Task: estimate the r2SCAN result for ordered Mg0.25Zn0.75O [Cm, #8].
Answer: density ρ 5.00 g/cm^3, energy relative to competing phases 25 meV/atom and E_coh per atom 4.13 eV/atom

Task: estimate the r2SCAN result for Pr2Rh3Ge [R-3m].
Answer: density ρ 9.78 g/cm^3, energy relative to competing phases 9 meV/atom and Fermi-level density of states 0.52 per eV per atom

Task: estimate the r2SCAN+rVV10 result for CaPdIn4 [Cmcm, #63].
Answer: density ρ 7.22 g/cm^3, energy relative to competing phases 10 meV/atom, E_coh per atom 3.41 eV/atom and Fermi-level density of states 0.31 per eV per atom

Q: What does r2SCAN give for Hf6Pb2Si [P-62m]?
A: The density ρ is 13.01 g/cm^3, the energy relative to competing phases is -44 meV/atom, the E_coh per atom is 5.78 eV/atom and the Fermi-level density of states is 0.37 per eV per atom.

Task: estimate the r2SCAN+rVV10 result for Mg2GeSe4 [Pnma].
Answer: density ρ 4.38 g/cm^3, energy relative to competing phases -21 meV/atom and E_coh per atom 3.63 eV/atom

Q: What does r2SCAN+rVV10 give for Sc3InO [Pm-3m]?
A: The density ρ is 5.11 g/cm^3, the E_coh per atom is 5.28 eV/atom and the Fermi-level density of states is 0.635 per eV per atom.

Task: estimate the r2SCAN result for scandium tantalate (ScTaO4) [I4_1md, #109].
Answer: density ρ 6.76 g/cm^3, energy relative to competing phases 28 meV/atom and E_coh per atom 7.34 eV/atom

Task: estimate the r2SCAN result for Li6Pt2N3 [Amm2, #38].
Answer: density ρ 5.77 g/cm^3, energy relative to competing phases 45 meV/atom, E_coh per atom 3.65 eV/atom and Fermi-level density of states 0.15 per eV per atom

Task: estimate the r2SCAN+rVV10 result for B1 neodymium monotelluride.
Answer: density ρ 7.13 g/cm^3, energy relative to competing phases -63 meV/atom and Fermi-level density of states 0.55 per eV per atom
Measurements on it find a density of 7.4 g/cm³ (cubic, theoretical density).

Task: estimate the r2SCAN result for α-magnesium pyrovanadate [P2_1/c, #14].
Answer: density ρ 3.39 g/cm^3, energy relative to competing phases -10 meV/atom and E_coh per atom 5.75 eV/atom
In the lab, Mg2V2O7 (triclinic, P-1) shows a density of 3.26 g/cm³ (calculated from unit cell, X-ray).

Q: What does r2SCAN give for HfMoNi6 [Pmm2, #25]?
A: The density ρ is 10.77 g/cm^3, the energy relative to competing phases is 34 meV/atom, the E_coh per atom is 5.23 eV/atom and the Fermi-level density of states is 0.80 per eV per atom.

Q: What does vdW-DF3-opt2 give for Nb5Se2 [I4/mmm, #139]?
A: The density ρ is 7.91 g/cm^3, the energy relative to competing phases is 17 meV/atom and the Fermi-level density of states is 0.78 per eV per atom.

Task: estimate the r2SCAN result for Ca2Rh3Si5 [C2/c, #15].
Answer: density ρ 5.35 g/cm^3, energy relative to competing phases 7 meV/atom, E_coh per atom 5.23 eV/atom and Fermi-level density of states 0.28 per eV per atom

Task: estimate the r2SCAN result for FePd6Au [Fm-3m].
Answer: density ρ 12.34 g/cm^3, energy relative to competing phases 46 meV/atom, E_coh per atom 4.17 eV/atom and Fermi-level density of states 0.81 per eV per atom

Task: estimate the r2SCAN result for Zr2TaB6 [P6/mmm, #191].
Answer: density ρ 8.03 g/cm^3, energy relative to competing phases 13 meV/atom, E_coh per atom 7.22 eV/atom and Fermi-level density of states 0.20 per eV per atom

Q: What does r2SCAN give for Ba2BeN2 [C2/m, #12]?
A: The density ρ is 5.23 g/cm^3, the energy relative to competing phases is 51 meV/atom and the E_coh per atom is 4.33 eV/atom.